DFT results

| Formula | Symmetry | Case | Functional | Remark | Result |
|---|---|---|---|---|---|
| CaScCuS₂Te | Cmcm | neutral Vac_Cu, 36 atoms per supercell, pure elements as reference | r2SCAN+SOC | doubtful: it includes the strain energy of another functional's geometry | defect formation energy 0.3 eV |
| Mn₂Pt₆Ni | Fmmm | (001) face, film thickness 5.8 Å | r2SCAN | not the ground state | density of states within about 0.2 eV of the Fermi level 0.914 states/eV per atom; spin polarisation near the Fermi level -4.36 %; largest spin moment on one atom 4.297 μB |